First-principles data

Calculations on neutral Vac(K) in hexagonal KSnAs [P63mc, no. 186] (vs. pure elements, 24 atoms/cell) with r2SCAN yield an E_form of 1.87 eV.